crystal; symmetry; functional; r2SCAN-calculated gap in the absence of spin-orbit effects [eV]
CaVSbO6; P-31c; r²SCAN; 2.06